First-principles data

reaction Mo(CH2CHCH2)Cp(CO)2* → Mo(CH2CHCH2)Cp(CO)* + CO* on Mo(110)
functional: optB88-vdW//rev-vdW-DF2
remark: the same calculation in rev-vdW-DF2 missed its lab check; it probably has a faster way to split
forward barrier E_a,fwd, referenced to the adsorbed reactant: 0.35 eV
apparent activation energy relative to the gas-phase reactant: -4.50 eV

dissociation step *Ru(PF3)3 → *Ru(PF3)2 + *PF3 on the (0001) facet of Ru
functional: r2SCAN+rVV10//rev-vdW-DF2
remark: the same calculation in rev-vdW-DF2 missed its lab check; an earlier saddle may be higher
forward barrier E_a,fwd, referenced to the adsorbed reactant: 0.38 eV

reaction Rh(acac)(cod)* → Rh(acac)* + cod* on Rh(211), acac: acetylacetonate, cod: 1,5-cyclooctadiene
functional: rev-vdW-DF2
remark: this method missed its lab check; only an estimate, as no saddle converged
forward barrier E_a,fwd, referenced to the adsorbed reactant: 1.26 eV
apparent activation energy relative to the gas-phase reactant: -1.68 eV